Simulation summary

formula & symmetry & theory & remark & hole effective mass mh* harmonically averaged over directions [m_e] \\
\hline
Br4Cs2Fr3H & C2/m & r²SCAN & doubtful & 2.894 \\